Computed values

Formula  Symmetry  System  Functional  Cell volume per atom [Å3/atom]
TiTaNbC3  P3m1  -  r2SCAN  11
tetragonal ordered Ge₀.₆Sn₀.₄Se₀.₄Te₀.₆  I4mm, tetragonal  at 2 GPa  LDA  25